Simulation summary

| compound | symmetry | system | theory | remark | result |
|---|---|---|---|---|---|
| amorphous indium-gallium oxide (1:2 In:Ga) | - | O atom (neighbours Ga at 1.83 Å (which has 4 O), In at 2.10 Å (5 O), In at 2.26 Å (5 O)), non-defective cell, melt-quench realization 4 | r2SCAN ΔSCF | not checked against measurements; a learned potential made the glass | XPS chemical shift ΔE<sub>b</sub> of the O 1s level relative to its mean in the defect-free film 0.15 eV |
| A-lanthanum oxide | - | Cu atom occupying a La lattice site, charge 0, atom: O with 3 La at 2.27 to 2.33 Å, 2.5 Å from the defect | HSE06 ΔSCF on r2SCAN geometries | such values missed their lab check | O 1s XPS chemical shift vs. the equivalent site in the defect-free crystal -0.52 eV; O 1s core-level shift with respect to the site-averaged pristine bulk value -0.38 eV |
| non-crystalline HfO<sub>2</sub> layer over a non-crystalline InGa<sub>3</sub>Zn<sub>2</sub>O<sub>8</sub> underlayer | - | O atom (bonded to 1 Al at 1.94 Å, 1 Ga at 2.10 Å and 2 Hf at 2.27 to 2.28 Å; bonded to the added Al; 0.9 Å into the amorphous InGa3Zn2O8 from the interface) at Al on Ga's site with added H (charge +1; 1.4 Å into the amorphous InGa3Zn2O8 from the interface) in a stack | HSE06 ΔSCF | atoms' shifts narrowly missed their lab check; one small model of the interface | O 1s core-electron binding energy shift (ΔCEBE), zeroed at the interior average of the amorphous InGa<sub>3</sub>Zn<sub>2</sub>O<sub>8</sub> film without the defect -0.23 eV |
| amorphous In-Ga-Zn-O (In:Ga:Zn = 4:1:1) | - | O atom (of a hydroxyl; neighbours Zn at 2.06 Å (which has 4 O), Zn at 2.18 Å (4 O), In at 2.35 Å (6 O); H at 0.969 Å; 0.97 Å from the defect) at an O vacancy holding two H (charge +2; as one H on metal and a hydroxyl; the missing O was bonded to 3 In and 1 Zn; nearest metals In at 2.1 Å, In at 2.3 Å, Zn at 2.3 Å, In at 2.6 Å and Ga at 3.3 Å) | HSE06 ΔSCF on r2SCAN geometries | a learned potential made the glass; without the cell's charged background, about 0.2 eV higher per unit of positive charge | XPS chemical shift ΔE<sub>b</sub> of the O 1s level relative to its mean in the defect-free film 1.99 eV |
| amorphous InGaZnO4 of low density (5.53 g/cm³) | - | O atom (of those within 4 Å) whose 1s level changes most at an O vacancy (charge 0) | r2SCAN ΔSCF | not checked against measurements; a learned potential made the glass; some sites may ionize in a larger cell; some sites include a lasting rearrangement of the glass | avg. ΔBE(O 1s) (32 sites, vs. mean O BE of the defect-free film) -0.09 eV; shift in O 1s core-electron binding energy (ΔCEBE) from the O average of the film without defects, minimum of 32 sites -1.12 eV; O 1s core-level binding energy shift relative to the O average in the defect-free film (maximum over 32 sites) 1.25 eV; O 1s binding energy shift scatter (1σ, 32 sites) 0.55 eV; O 1s core-level shift (CLS) from the mean O 1s binding energy of the defect-free film, averaged over the 5 sites with 2 In and 1 Ga nearest neighbours -0.20 eV |
| monoclinic HfO2 | P21/c | Si on Hf's site next to interstitial Li, charge +1, atom: O with 1 Si at 1.80 Å, 1 Li at 1.99 Å and 2 Hf at 2.30 to 2.34 Å, 1.8 Å from the defect | r2SCAN ΔSCF | such values missed their lab check | O 1s XPS chemical shift vs. the equivalent site in the defect-free crystal 0.56 eV; O 1s core-level shift with respect to the site-averaged pristine bulk value 0.31 eV; O 1s initial-state CLS vs. the equivalent site in defect-free bulk 0.45 eV; final-state term of the O 1s CLS (referenced to the equivalent site in the defect-free bulk) 0.11 eV |
| Si0.5Ge0.5(100)-(2×1), with one Cl on each dimer atom | - | O atom (bonded to 2 Si of the surface) of reacted N2O (split into N2 (with no bond to the surface) and O (on Si)), coverage 0.82 per nm² | PBEsol ΔSCF on r2SCAN+rVV10 geometries | not checked against measurements; one random arrangement of the alloy; other products may be lower | ΔBE(O 1s) vs. O bonded to N in N<sub>2</sub>O(g) -4.70 eV |
| amorphous Ga-Zn oxide (Ga:Zn = 1:2) | - | O atom (of a hydroxyl; neighbours Zn at 1.96 Å (which has 4 O), Zn at 2.02 Å (4 O), Zn at 2.27 Å (4 O); H at 0.990 Å; 0.99 Å from the defect) at interstitial H (charge +1; as a hydroxyl; nearest metals Zn at 2.3 Å, Zn at 2.5 Å, Ga at 2.6 Å, Zn at 2.8 Å and Ga at 2.9 Å) | r2SCAN ΔSCF | a learned potential made the glass; includes a lasting rearrangement of the glass; without the cell's charged background, about 0.2 eV higher per unit of positive charge | XPS chemical shift ΔE<sub>b</sub> of the O 1s level relative to its mean in the defect-free film 0.94 eV |
| amorphous indium-zinc oxide (1:5 In:Zn) | - | O atom (neighbours Zn at 2.00 Å (which has 5 O), Zn at 2.01 Å (4 O), In at 2.03 Å (4 O), Zn at 2.08 Å (4 O)), non-defective cell, melt-quench realization 6 | r2SCAN ΔSCF | not checked against measurements; a learned potential made the glass | XPS chemical shift ΔE<sub>b</sub> of the O 1s level relative to its mean in the defect-free film 0.09 eV |
| amorphous In-Ga-Zn-O (In:Ga:Zn = 3:1:1) | - | O atom (of a hydroxyl; neighbours Ga at 1.88 Å (which has 4 O), Zn at 2.15 Å (5 O), In at 2.32 Å (6 O); H at 1.023 Å; 1.02 Å from the defect) at interstitial H (charge +1; as a hydroxyl; nearest metals In at 2.5 Å, Ga at 2.6 Å, Zn at 2.6 Å, In at 2.6 Å and In at 2.7 Å) | r2SCAN ΔSCF | a learned potential made the glass; without the cell's charged background, about 0.2 eV higher per unit of positive charge | XPS chemical shift ΔE<sub>b</sub> of the O 1s level relative to its mean in the defect-free film 1.19 eV |
| amorphous gallium-zinc oxide (5:1 Ga:Zn) | - | O atom (of a hydroxyl; neighbours Ga at 1.87 Å (which has 4 O), Ga at 2.19 Å (5 O); H at 0.972 Å; 0.97 Å from the defect) at interstitial H (charge +1; as a hydroxyl; nearest metals Ga at 2.3 Å, Ga at 2.8 Å, Ga at 2.9 Å, Zn at 2.9 Å and Ga at 3.1 Å) | HSE06 ΔSCF on r2SCAN geometries | a learned potential made the glass; without the cell's charged background, about 0.2 eV higher per unit of positive charge | XPS chemical shift ΔE<sub>b</sub> of the O 1s level relative to its mean in the defect-free film 1.41 eV |
| Rh(111) (clean surface) | - | O atom (in CO; bonded to C) of the adsorbed product of the step Ni(CO)4 → Ni(CO)3* + CO*, coverage 1.01 × 10¹⁴ cm⁻² | r2SCAN ΔSCF on r2SCAN+rVV10 geometries | not checked against measurements; the product may have lower forms | O 1s binding energy shift relative to O bonded to C in gas-phase Ni(CO)<sub>4</sub> (work function of the adsorbate-free surface added) -4.84 eV; O 1s BE shift, initial-state part (adsorbate-free surface WF added, reference: O bonded to C in gas-phase Ni(CO)<sub>4</sub>) -1.36 eV; electronic relaxation part of the work-function-corrected oxygen 1s XPS shift vs. O attached to C in Ni(CO)<sub>4</sub> vapour (Φ of the adsorbate-free surface added) -3.48 eV |
| amorphous SiO2 on amorphous InGaZnO4 | - | O atom (bonded to 1 H at 0.97 Å, 1 Ga at 1.86 Å and 1 In at 2.35 Å; bonded to the added H; 6.3 Å into the amorphous InGaZnO4 from the interface) at C on O's site with added H (charge +5; 5.2 Å into the amorphous InGaZnO4 from the interface) in a stack | r2SCAN ΔSCF on HSE06 geometries | atoms' shifts narrowly missed their lab check; one small model of the interface; includes a wider rearrangement of the stack; an unsure alignment; atoms move off their sites | defect-induced shift in the O 1s binding energy of the same atom 1.50 eV |
| amorphous gallium-zinc oxide (1:5 Ga:Zn) | - | O atom (neighbours Zn at 1.95 Å (which has 4 O), Zn at 1.96 Å (4 O), Zn at 2.01 Å (4 O), Zn at 2.07 Å (4 O)), non-defective cell, melt-quench realization 6 | HSE06 ΔSCF on r2SCAN geometries | not checked against measurements; a learned potential made the glass | XPS chemical shift ΔE<sub>b</sub> of the O 1s level relative to its mean in the defect-free film -0.09 eV |
| 4H-SiC/SiO<sub>2</sub> heterostructure formed on the polar faces | - | O atom (bonded to 3 Si at 1.89 to 1.92 Å; 0.3 Å from the defect's centre; 0.9 Å into the 4H-SiC from the interface at the Si face (0001) of 4H-SiC) at a C vacancy (charge +2; 1.3 Å into the 4H-SiC from the interface at the Si face (0001) of 4H-SiC) in a stack | r2SCAN ΔSCF on HSE06 geometries | atoms' shifts narrowly missed their lab check; one small model of the interface; atoms move off their sites | defect-induced shift in the O 1s binding energy of the same atom 2.33 eV |
| amorphous indium-gallium oxide (3:1 In:Ga) | - | O atom (neighbours Ga at 1.85 Å (which has 4 O), Ga at 1.94 Å (5 O), In at 2.09 Å (5 O); 2.83 Å from the defect) at an O vacancy holding one H (charge +1; as H on metal; the missing O was bonded to 3 In; nearest metals In at 2.2 Å, In at 2.5 Å, In at 2.6 Å, In at 2.8 Å and Ga at 3.0 Å) | HSE06 ΔSCF on r2SCAN geometries | not checked against measurements; a learned potential made the glass; without the cell's charged background, about 0.2 eV higher per unit of positive charge | XPS chemical shift ΔE<sub>b</sub> of the O 1s level relative to its mean in the defect-free film 0.53 eV |
| a-SiO<sub>2</sub> (4.1 OH/nm²) | - | O atom (in C2H5OSi; bonded to C and Si) of the adsorbed product of the step O-H* + (O)2Si(OEt)2* → (O)3Si(OEt)* + EtOH (earlier: Si(OEt)4 binds at O-H and loses OEt as EtOH, then the grafted group loses OEt as EtOH to another O-H), coverage 0.69 × 10¹⁴ cm⁻² | PBEsol ΔSCF on r2SCAN+rVV10 geometries | not checked against measurements; one small patch, and a learned potential made the glass; the surface is metastable, as it has a lower form; the product may have lower forms | ΔE<sub>B</sub>(O 1s) relative to O bound to C and Si in gaseous Si(OC₂H₅)₄ 0.21 eV |
| amorphous Al2O3 on amorphous InGaZnO4 | - | O atom (bonded to 3 Al at 1.79 to 1.94 Å; 2.8 Å from the defect's centre; 4.5 Å into the amorphous Al2O3 from the interface) at an O vacancy with added N (charge -1; 2.6 Å into the amorphous Al2O3 from the interface) in a stack | HSE06 ΔSCF | atoms' shifts narrowly missed their lab check; one small model of the interface; includes a wider rearrangement of the stack | defect-induced shift in the O 1s binding energy of the same atom 0.05 eV |
| (001)Si/HfO<sub>2</sub> structure | - | O atom (bonded to 3 Hf at 2.10 to 2.20 Å; 2.5 Å from the defect's centre; 2.4 Å into the amorphous HfO2 from the interface) at a Si dangling bond (backed by three Si) with added OH (charge 0; 0.5 Å into the amorphous HfO2 from the interface) in a stack | HSE06 ΔSCF | atoms' shifts narrowly missed their lab check; one small model of the interface | O 1s core-electron binding energy shift (ΔCEBE), zeroed at the interior average of the amorphous HfO<sub>2</sub> film without the defect 0.24 eV |
| amorphous Al2O3 on amorphous InGaZn4O7 | - | O atom (bonded to 1 H at 0.96 Å, 1 Zn at 1.92 Å and 1 In at 2.19 Å; bonded to the added H; 5.9 Å into the amorphous InGaZn4O7 from the interface) at Sn on Zn's site with added H (charge +1; 6.2 Å into the amorphous InGaZn4O7 from the interface) in a stack | HSE06 ΔSCF | atoms' shifts narrowly missed their lab check; one small model of the interface; includes a wider rearrangement of the stack | O 1s core-electron binding energy shift (ΔCEBE), zeroed at the interior average of the amorphous InGaZn<sub>4</sub>O<sub>7</sub> film without the defect 1.82 eV |
| amorphous In-Ga-Zn-O (In:Ga:Zn = 1:3:2) | - | O atom (neighbours Ga at 1.85 Å (which has 4 O), Ga at 1.90 Å (4 O), Zn at 1.92 Å (4 O); 2.28 Å from the defect) at an O vacancy (charge 0; the missing O was bonded to 1 In, 1 Ga and 2 Zn; nearest metals In at 1.5 Å, Zn at 1.8 Å, Ga at 2.0 Å, Zn at 2.5 Å and Ga at 3.6 Å) | r2SCAN ΔSCF | not checked against measurements; a learned potential made the glass | XPS chemical shift ΔE<sub>b</sub> of the O 1s level relative to its mean in the defect-free film 0.12 eV |
| amorphous In-Ga-Zn oxide (In:Ga:Zn = 1:2:1) | - | O atom (neighbours Ga at 1.91 Å (which has 5 O), Ga at 1.97 Å (5 O), Ga at 1.97 Å (6 O); 2.43 Å from the defect) at interstitial H (charge -1; as H on metal; nearest metals Zn at 1.6 Å, Ga at 1.8 Å, Ga at 2.6 Å, Ga at 3.2 Å and In at 3.2 Å) | r2SCAN ΔSCF | not checked against measurements; a learned potential made the glass; usually not the lowest form at this charge; includes a lasting rearrangement of the glass; without the cell's charged background, about 0.2 eV higher per unit of positive charge | XPS chemical shift ΔE<sub>b</sub> of the O 1s level relative to its mean in the defect-free film -0.49 eV |
| amorphous Al<sub>2</sub>O<sub>3</sub> sandwiched between TaN(001) electrodes with 4.8 additional O atoms/nm² | - | O atom (bonded to 3 Al at 1.79 to 1.97 Å; 2.6 Å from the defect's centre; 3.8 Å into the amorphous Al2O3 from the electrode's outer plane) at F on O's site (2.1 Å into the amorphous Al2O3 from the electrode's outer plane) in a stack | LAK ΔSCF on r2SCAN geometries | atoms' shifts narrowly missed their lab check; one small model of the interface; the stack has a lower, rebuilt form; the shift's zero is unsure by a few tenths of an eV | E<sub>B</sub>(O 1s) − ⟨E<sub>B</sub>⟩(O 1s in defect-free amorphous Al<sub>2</sub>O<sub>3</sub>, 3–5.5 Å from the metal) -0.05 eV |
| amorphous In-Ga-Zn-O (In:Ga:Zn = 1:3:6) | - | O atom (neighbours Zn at 1.89 Å (which has 4 O), Zn at 2.02 Å (4 O), Ga at 2.02 Å (5 O), Zn at 2.03 Å (4 O); 3.12 Å from the defect) at an O vacancy with one H 3.6 Å away (charge -1; as H on metal; the missing O was bonded to 4 Zn; the metals nearest to the vacant site are Zn at 1.6 Å, In at 1.6 Å, Zn at 1.9 Å, Zn at 3.3 Å and Zn at 3.5 Å) | r2SCAN ΔSCF | not checked against measurements; a learned potential made the glass; metals trap two of the electrons, and in HSE06 such forms are almost never as stable as charge +1; without the cell's charged background, about 0.2 eV higher per unit of positive charge | XPS chemical shift ΔE<sub>b</sub> of the O 1s level relative to its mean in the defect-free film -0.37 eV |